HSE06 gives Ta3W2Co in P4/mmm, #123 a bulk modulus of 250 GPa.

SOGGA11 predicts that Al2BiSbO8 in Immm, #71 has a bulk modulus of 168 GPa.

r²SCAN gives CaLaCdCu in F-43m, #216 a bulk modulus of 46 GPa.

PBEsol gives PbMg5Se6 in C2/m, #12 a bulk modulus of 62 GPa.

HSEsol predicts that ZrPtO4 in I41md, #109 has a bulk modulus of 256 GPa.

PBEsol gives MgScPtAu in F-43m, #216 a bulk modulus of 124 GPa.

PBEsol gives Al3P2As in C222, #21 a bulk modulus of 82 GPa.

PBEsol predicts that HfTa2AlC4 in Pmmm, #47 has a bulk modulus of 286 GPa.

SevenNet-0 (machine-learned potential) predicts that Cu2SiTe3 in Cmc21, #36 has a bulk modulus of 49 GPa.

PBEsol gives Zr3NiAgCuAl3 in P-6 a bulk modulus of 134 GPa.

PET-OMAD-S (machine-learned potential) gives Zr3Nb3N4 in R32 a bulk modulus of 213 GPa.

PBEsol gives BeAg2SiS4 in I-42m, #121 a bulk modulus of 78 GPa.

PBEsol gives Ba2AgO2F in R-3m, #166 a bulk modulus of 50 GPa.

PET-OMat-S (machine-learned potential) predicts that Ta5V3W2Ru2 in I4mm, #107 has a bulk modulus of 221 GPa.

PBEsol gives Ta2Fe3Mn in R-3m, #166 (remark: doubtful) a bulk modulus of 234 GPa.

PBEsol gives ordered In0.5Ga0.5P0.25Sb0.75 in P3m1, #156 a bulk modulus of 51 GPa.

PBEsol predicts that LiScAuAl in F-43m has a bulk modulus of 99 GPa.

PET-OMat-S (machine-learned potential) gives CaZnPb2As4 in I-4, #82 a bulk modulus of 40 GPa.

rVV10 predicts that Sr3Bi2S4Te2 in R-3m has a bulk modulus of 40 GPa.

PBEsol predicts that Ta2HfSi6 in C222, #21 has a bulk modulus of 180 GPa.

MACE-MPA-0 (machine-learned potential) gives Ta4PdPt5 in Amm2 a bulk modulus of 233 GPa.

PET-OMAD-S (machine-learned potential) predicts that LiAg2Ge in Fm-3m has a bulk modulus of 77 GPa.

PBEsol gives SrSbH in R3m a bulk modulus of 30 GPa.

PET-OMat-S (machine-learned potential) gives Cs3Au3P2 in R-3m, #166 a bulk modulus of 19 GPa.

r²SCAN gives Y4AsTe3 in Cmmm a bulk modulus of 66 GPa.

PBEsol gives ordered Mg0.125Cd0.25Zn0.625S in P3m1, #156 a bulk modulus of 69 GPa.

HSE06 predicts that Fe2Co2Al in R-3m, #166 has a bulk modulus of 147 GPa.

LDA gives ordered Sc0.5In0.25Al0.25N in Cmmm, #65 a bulk modulus of 224 GPa.

PBEsol gives W3In in Pm-3n, #223 a bulk modulus of 256 GPa.

MACE-MPA-0 (machine-learned potential) predicts that Ga2AlN2As in P3m1, #156 has a bulk modulus of 108 GPa.

PBEsol predicts that Cs3RbAuI2Cl in Pm has a bulk modulus of 11 GPa.

PBEsol gives SrGe3Si in I4mm, #107 a bulk modulus of 58 GPa.